Simulation summary

Calculations on hcp erbium with PBE+D3 (remark: 4f moments left out) yield a local spin moment on Er of 0.00 μB. In experiments on it, the ordered moment is 9 μB (hcp, for Er, neutron diffraction).